PET-OMat-S+D3(BJ) (machine-learned potential) predicts that SiBiTe3 [R-3, rhombohedral] (remark: without LO-TO splitting) has a highest optical phonon frequency at Γ of 476 cm-1.
EAM (force field) predicts that PtCu3 [P63/mmc] has an atomic volume of 11.8 Å^3/atom.
revM06 predicts that MgTiN2 [R-3m, rhombohedral] ((0001) in-plane biaxial strain of +3%) has a theoretical direct band gap of 4.306 eV.
LDA gives Cu2GeCl6 [R-3, rhombohedral] an E_f of -0.86 eV per atom.
HSE06 predicts that HfNi2Si3 [P-4m2, tetragonal] has a bulk modulus K of 158 GPa.
HSE06 predicts that Cd3Hg2Zn3S8 [P3m1, trigonal] (under 1.5 GPa) has a theoretical direct band gap of 1.638 eV.
PBEsol predicts that Fe2PtPd [Cmmm] has an isotropic Poisson ratio (VRH) of 0.299, a longitudinal wave speed cL in a polycrystal of 5.194 km/s, a S-wave velocity of the polycrystalline material of 2.783 km/s and an elastic Debye temperature θD of 390.6 K.
PET-OMat-S (machine-learned potential) predicts that Pd2PtAu [P4/mmm, tetragonal] (at the lattice parameters of Pd2CoAu) (remark: without LO-TO splitting) has a highest optical phonon frequency at Γ of 222 cm-1.
r2SCAN+D3(BJ) predicts that CsRbLa2O4 [P-6m2, hexagonal] (+3% (0001) biaxial strain, out-of-plane dimension fixed) has a static dielectric constant κ of 24.5.
r²SCAN predicts that ordered In0.25Al0.75P [P3m1, trigonal] (strained +6.75% in shear between [0001] and [1-100]) has a nearest-neighbor distance averaged over all atoms of 2.390 angstrom, a shortest bond length from In to its first coordination sphere of 2.479 angstrom and a longest center-to-vertex distance in the In coordination polyhedron of 2.559 angstrom.
HSE06 predicts that LaCu2Si [R-3m, rhombohedral] has an atomic volume of 18.8 Å^3/atom.
PBEsol+DMFT gives CrFe2GaC [P4/mmm, tetragonal] a largest long-lived d-shell local moment in the paramagnetic state of 1.289 μB, a maximum short-time (τ = 0) d-shell moment of 2.349 μB and a quasiparticle mass enhancement 1/Z of 3.031.
PET-OMAD-S (machine-learned potential) predicts that Cd4Hg2STe5 [P3m1, trigonal] (+2% (0001) biaxial strain, out-of-plane dimension fixed) (remark: without LO-TO splitting) has a highest optical phonon frequency at Γ of 255 cm-1.
r2SCAN+SOC gives W3TiC4 [Amm2, orthorhombic] a theoretical band gap of 0.00 eV.
r²SCAN gives As2SO6 [C2/c] (remark: doubtful: two programs disagree under PBEsol) a cell length b of 4.789 angstrom and a c-axis length of 9.049 angstrom.
HSE06 gives BiCu2Sn4 [R-3m, rhombohedral] (remark: without LO-TO splitting) a highest optical phonon frequency at Γ of 154 cm-1.
r²SCAN predicts that BaSrMgB2O6 [Cm, monoclinic] has an atomic volume of 12.0 Å^3/atom.
r²SCAN predicts that VW [Fd-3m, cubic] ((111) in-plane biaxial strain of -0.75%) (remark: without LO-TO splitting) has a highest optical phonon frequency at Γ of 300 cm-1.
PBEsol gives ScGa4AlSb6 [P3m1] a lowest zone-center optical phonon frequency (negative if imaginary) of 10.07 cm-1.
PBEsol gives La4Pd2Zn2BC [I4/mmm, tetragonal] an electronic density of states near the Fermi level (within about 0.2 eV) of 0.660 states/eV per atom.
LDA gives TaO2H [R3m, rhombohedral] a lowest zone-center optical phonon frequency (negative if imaginary) of 396.4 cm-1.
PET-OMAD-S (machine-learned potential) gives HgZn3Se3Te [R3m] a lowest zone-center optical phonon frequency (negative if imaginary) of 23.94 cm-1.
rVV10 predicts that ZrSn2S2Se4 [P3m1, trigonal] (remark: doubtful: the gap is so narrow that the bands may be inverted) has an effective mass of electrons of 0.48 m_e.
PBEsol predicts that Li5AuO2Te [P4/mmm, tetragonal] (remark: without LO-TO splitting) has a highest optical phonon frequency at Γ of 626 cm-1.
HSE06+BSE gives Zn2Ge3O8 [C2/m, monoclinic] a refractive index at 589 nm including excitonic effects of 1.956.
r2SCANh predicts that CsCl2 [I4/mmm, tetragonal] has a theoretical band gap of 3.29 eV.
PET-OMat-S+D3(BJ) (machine-learned potential) gives ordered Sn0.2Si0.8C [R3m, rhombohedral] (remark: without LO-TO splitting) a highest optical phonon frequency at Γ of 930 cm-1.
r²SCAN gives PdAuPtSn2 [P3m1, trigonal] (remark: without LO-TO splitting) a highest optical phonon frequency at Γ of 192 cm-1.
PBEsol gives CuInSTe [I212121, orthorhombic] an E_f of -0.33 eV per atom.
MACE-MPA-0 (machine-learned potential) predicts that Mg6Zr2NbPb3 [C2/m, monoclinic] has a lowest zone-center optical phonon frequency (negative if imaginary) of 58.18 cm-1.
BLYP gives CoSnO2 [P63/mmc] (remark: doubtful: it includes the strain energy of another functional's geometry) an E_f of -0.91 eV per atom.
HSE06 predicts that PdIn2 [I4/mcm, tetragonal] has a bulk modulus K of 83 GPa.